Mg₄Se₅TeZn₂ in No. 156
functional: BEEF-vdW
theoretical energy gap: 0.91 eV

tetragonal SrSnO3 in I4/mcm
functional: PBEsol
remark: doubtful
m_h* (harmonic average over directions): 1.912 mₑ

C₄MoZr₃ in No. 166
functional: vdW-DF-cx
remark: doubtful: it includes the strain energy of another functional's geometry
ΔH_f: -0.75 eV atom⁻¹

K3Ba6SbAs2O3 in C2/m
functional: PBEsol
volume per atom: 28.5 Å^3/atom

La3Ru2Ge3 in C2/m, +1% biaxial strain in the (010) plane
functional: PBEsol
volume per atom: 22.8 Å^3/atom

As₁₀Te₃ in No. 166
functional: rev-vdW-DF2
volume per atom: 24.0 Å^3/atom

C₁₀H₆Cl₂N₂O₄ in No. 2, (001) biaxial strain, ε_∥ = +2%, ε_⊥ = 0
functional: HSE06+D3(BJ)
theoretical energy gap: 2.46 eV

Sc4SiGe3 in P-1, P-1 order with 50% unlike pairs
functional: r2SCAN
D(E) averaged from about 0.4 eV below to about 0.4 eV above E_F: 0.478 states/eV per atom
ΔE vs. Cm order: -0.432 meV per atom